Simulation summary

Task: estimate the DFT (PBE) result for OsIr3Be4 (Cmmm).
Answer: enthalpy of formation -0.4 eV/atom

Q: What does r2SCAN meta-GGA give for Li2SrEuF6 (Fm-3m)?
A: The enthalpy of formation is -3.7 eV/atom.

Q: What does r2SCAN meta-GGA give for NbMnBe (#63)?
A: The enthalpy of formation is -0.1 eV/atom.

Task: estimate the DFT (PBE) result for CsSO3 (#186).
Answer: enthalpy of formation -1.6 eV/atom

Q: What does r²SCAN+U give for hollandite-type KCr4O8?
A: The enthalpy of formation is -2.2 eV/atom.

Task: estimate the r2SCAN meta-GGA result for NaCuPd2O6 (#65).
Answer: enthalpy of formation -0.7 eV/atom

Task: estimate the r2SCAN meta-GGA result for Ta4CN3 (#221).
Answer: enthalpy of formation -0.9 eV/atom

Task: estimate the r²SCAN+rVV10 result for ZnBe3ReN5 (#9).
Answer: enthalpy of formation -0.6 eV/atom

Q: What does HSEsol give for Sr3SbBr3 (#167)?
A: The enthalpy of formation is -1.9 eV/atom.

Q: What does r2SCAN meta-GGA give for EuMnBi2 (I4/mmm)?
A: The enthalpy of formation is -0.6 eV/atom.

Task: estimate the r²SCAN+rVV10 result for Ag3NbS4 (#215).
Answer: enthalpy of formation -0.5 eV/atom

Q: What does r²SCAN+rVV10 give for YScSe3 (#70)?
A: The enthalpy of formation is -2.1 eV/atom.